Task: estimate the PBEsol+DMFT at 600 K with a fixed double counting, paramagnetic result for V5Pd2Au4 (I4/mmm) (double counting: fixed, bands: pbesol, kelvin: 600).
Answer: DMFT bandgap Eg in the PM phase 0.0 eV, correlation-induced mass enhancement calculated with DMFT 2.16, Sommerfeld coefficient γ per formula unit from DMFT 98.7 mJ/(mol K²), largest long-lived local moment along one axis in paramagnetic DMFT 1.58 μ_B and largest equal-time local moment along one axis in DMFT 2.42 μ_B

Q: What does r²SCAN give for Al2C (R-3m)?
A: The heat of formation is -0.03 eV per atom.